Computed values

formula  symmetry  system  theory  remark  result
NbW5CN5  Pm  -  HSE06  -  density of states within about 0.4 eV of the Fermi energy 0.344 states/eV per atom
Sc2Mn3Fe  P63/mmc  Mg substituting for Sc, 1 in 12  r²SCAN  doubtful  density of states within about 0.4 eV of the Fermi energy 0.886 states/eV per atom; spin polarisation in the vicinity of the Fermi level 1.68 %; cell spin magnetic moment 7.59 μ_B; largest local spin magnetic moment μ_spin 2.468 μ_B
Pt2Ag  P3  -  r²SCAN  -  density of states within about 0.4 eV of the Fermi energy 0.772 states/eV per atom
ordered Hf0.5Ti0.5Si  C2  -  OFR2  -  density of states within about 0.4 eV of the Fermi energy 0.387 states/eV per atom; mixing enthalpy with respect to Cmcm TiSi and Cmcm HfSi 23.22 meV per atom
ordered HfAs0.5P0.5  R3m  -  HSE06  -  density of states within about 0.4 eV of the Fermi energy 0.136 states/eV per atom
ordered Sn0.5Ge0.25Si0.25  Pm  neutral antisite germanium on the silicon sublattice (next to 1 Ge and 3 Sn), 24 atoms/cell  HSE06  -  density of states within about 0.4 eV of the Fermi energy 0.043 states/eV per atom
La3CoBi  R-3m  Ru substituting for Co, 1 in 7  r²SCAN  -  density of states within about 0.4 eV of the Fermi energy 0.861 states/eV per atom
TaFe4Zn  F-43m  neutral zinc vacancy, 24 atoms/cell  r²SCAN+rVV10  -  density of states within about 0.4 eV of the Fermi energy 0.709 states/eV per atom; spin polarisation in the vicinity of the Fermi level -16.96 %; cell spin magnetic moment 27.4 μ_B; largest local spin magnetic moment μ_spin 2.188 μ_B
Hf2Ir2CoNiAl2  P-4m2  Au substituting for Ir (site 1 of 2), 1 in 8  r²SCAN+rVV10  doubtful  density of states within about 0.4 eV of the Fermi energy 0.368 states/eV per atom; spin polarisation in the vicinity of the Fermi level 29.90 %; cell spin magnetic moment 5.859 μ_B; largest local spin magnetic moment μ_spin 1.528 μ_B
SrMg6Ag2  P4/mmm  K substituting for Sr, 1 in 4  PBEsol  -  density of states within about 0.4 eV of the Fermi energy 0.407 states/eV per atom
LaY3Ni8  Cm  neutral nickel vacancy (site 3 of 4), 36 atoms/cell  mBEEF  -  density of states within about 0.4 eV of the Fermi energy 0.641 states/eV per atom
Ru9Zn7Sb8  Fm-3m  -  r²SCAN  -  density of states within about 0.4 eV of the Fermi energy 0.604 states/eV per atom
Ta2TiC3  P-3m1  neutral antisite tantalum on the titanium sublattice, 48 atoms/cell  HSE12  -  density of states within about 0.4 eV of the Fermi energy 0.251 states/eV per atom
Y3CuAl3  P-1  Ga substituting for Al (next to 2 Al), 1 in 12  PBEsol  -  density of states within about 0.4 eV of the Fermi energy 0.873 states/eV per atom
TaMoN  Cm  -  r²SCAN  -  density of states within about 0.4 eV of the Fermi energy 0.545 states/eV per atom
Nb12Al13Co  P2/m  far pair  HSE06  -  density of states within about 0.4 eV of the Fermi energy 0.409 states/eV per atom